DFT results

intermetallic ScMgIr (#189) by r2SCAN meta-GGA → R at λ = 450 nm 54 %, R at λ = 550 nm 54 %, R at λ = 633 nm 58 %, R at λ = 650 nm 57 %
C4H15N5O5S (P-1) by r2SCAN+rVV10 → density-of-states mass of conduction electrons 10 m_0, effective density of states in the conduction band at 300 K 8e+20 cm⁻³, energy separation between the two lowest conduction bands 0.00 eV, hole effective mass 17 m_0, valence band DOS mass 11 m_0, VB effective density of states at 300 K 9.5e+20 cm⁻³